SrPdIn4 [P21/m], Ca atom occupying a Sr lattice site (Ca(Sr)), substituted fraction x = 1/4 | DFT (PBEsol) | substitution energy 0.14 eV